Q: What does rVV10 give for a sheet of Y2OBr2 (C2/m) (1 layer)?
A: The work function is 4.5 eV.